Computed values

At the optB86b-vdW level, the monoclinic CoGe(100) surface (11.6 Å thick) shows a workfunction of 4.65 eV.